Calculated properties

the reaction SiI2OC(CH3)(CHC(CH3)(O))* → acac* + SiI2* on Si-terminated NiSi2(111), acac: acetylacetonate by r2SCAN+rVV10//rev-vdW-DF2 (remark: the same calculation in rev-vdW-DF2 missed its lab check; a reactant or product has no intact minimum; further bonds break past the saddle) => activation barrier from the adsorbed reactant 1.69 eV
MoOCl(ads) → MoCl(ads) + O(ads) on the Mo(111) surface by RPBE//rev-vdW-DF2 => activation barrier from the adsorbed reactant 0.73 eV
reaction Ru(chd)* → Ru(cyclo[CH2CHCHCHCHCH])* + H* on Ru(10-11), chd: 1,3-cyclohexadiene by optB88-vdW//rev-vdW-DF2 (remark: the same calculation in rev-vdW-DF2 missed its lab check; the barrier may be too low, as DFT didn't follow the whole path) => activation barrier from the adsorbed reactant 0.62 eV
reaction Al(Cp)* → Al* + (Cp)* on Al/Co-terminated CoAl(110) by RPBE//rev-vdW-DF2 => activation barrier from the adsorbed reactant 1.55 eV, energy of the transition state relative to the gas-phase reactant -0.76 eV